Simulation summary

At the r²SCAN+SOC level, P substituting for S (site 2 of 4) in ZrSn3S6Te2 (Cm) (1 in 12) shows a density of states within about 0.4 eV of the Fermi level of 0.172 states/eV per atom.
At the HSE06 level, Hf2Zr7 (P-62m) shows a density of states within about 0.4 eV of the Fermi level of 0.801 states/eV per atom.